Simulation summary

Mg₄VO₅ (magnesium vanadium oxide) [I4/m], start: r²SCAN by spin-polarised G₀W₀@r2SCAN → margin from the conduction edge up to the lowest empty d level by G0W0 from r2SCAN 1.60 eV
InVO₃ (indium vanadium oxide) [Pnma], start: r²SCAN by spin-polarised G₀W₀@r2SCAN → margin from the conduction edge up to the lowest empty d level by G0W0 from r2SCAN 0.58 eV
CuSiO3 [Pmma] by spin-polarised G₀W₀@r2SCAN → margin from the conduction edge up to the lowest empty d level by G0W0 from r2SCAN 0.00 eV
V₂MnAg₂BaO₈ [P-3], start: r²SCAN by spin-polarised G₀W₀@r2SCAN → margin from the conduction edge up to the lowest empty d level by G0W0 from r2SCAN 0.27 eV